Ho3AsS2 (Immm) by r2SCAN+rVV10 → G 61 GPa, Young's modulus of elasticity 151 GPa
monoclinic LiCN5H2 (P2_1/c) by r2SCAN+rVV10 → G 14 GPa, Young's modulus of elasticity 37 GPa
orthorhombic Ti3GeN (Cmcm) by DFT (r2SCAN) → G 107 GPa, Young's modulus of elasticity 267 GPa
cubic PbPtTe (P2_13) by r2SCAN+rVV10 → G 45 GPa, Young's modulus of elasticity 117 GPa
tetragonal Ta5Mo4Co (P4/mmm) by DFT (r2SCAN) → G 78 GPa, Young's modulus of elasticity 211 GPa
hexagonal BaCo2In9 (P6/mmm) by r2SCAN+rVV10 → G 39 GPa, Young's modulus of elasticity 98 GPa
hexagonal DyPtIn (P-62m) by DFT (r2SCAN) → G 36 GPa, Young's modulus of elasticity 97 GPa
trigonal barium zinc niobate (P-3m1) by DFT (r2SCAN) → G 72 GPa, Young's modulus of elasticity 185 GPa
Ti8ON7 (Fm-3m) by r2SCAN+rVV10 → G 190 GPa, Young's modulus of elasticity 468 GPa
tetragonal Ni5AsSe2 (I4/mmm) by DFT (r2SCAN) → G 21 GPa, Young's modulus of elasticity 52 GPa
orthorhombic Ti5Ge4 (Pnma) by DFT (r2SCAN) → G 86 GPa, Young's modulus of elasticity 214 GPa
Mg3Ag6Zn (P4mm) by DFT (r2SCAN) → G 27 GPa, Young's modulus of elasticity 72 GPa
orthorhombic NaPtGe (Pnma) by DFT (r2SCAN) → G 32 GPa, Young's modulus of elasticity 87 GPa
orthorhombic Pt2AlCrO8 (Immm) by r2SCAN+U → G 107 GPa, Young's modulus of elasticity 279 GPa
orthorhombic USn2 (Cmmm) by DFT (r2SCAN) → G 41 GPa, Young's modulus of elasticity 102 GPa
orthorhombic LuPd2Ge (Pnma) by DFT (r2SCAN) → G 51 GPa, Young's modulus of elasticity 135 GPa
monoclinic Ca2Fe7O11 (C2/m) by DFT (r2SCAN) → G 78 GPa, Young's modulus of elasticity 205 GPa
monoclinic NiPdSi2 (P2_1/m) by DFT (r2SCAN) → G 73 GPa, Young's modulus of elasticity 191 GPa
orthorhombic Mg2ScO3 (Immm) by DFT (r2SCAN) → G 118 GPa, Young's modulus of elasticity 285 GPa
tetragonal CrO(PO4) (P4/n) by r2SCAN+U+rVV10 → G 47 GPa, Young's modulus of elasticity 110 GPa
orthorhombic Zr3SbN (Cmcm) by DFT (r2SCAN) → G 72 GPa, Young's modulus of elasticity 186 GPa
inverse perovskite Pr3SnN by DFT (r2SCAN) → G 51 GPa, Young's modulus of elasticity 127 GPa
monoclinic Cr(BF4)F (C2/c) by r2SCAN+U → G 7 GPa, Young's modulus of elasticity 17 GPa
cubic CaRu4Bi12 (Im-3) by DFT (r2SCAN) → G 29 GPa, Young's modulus of elasticity 78 GPa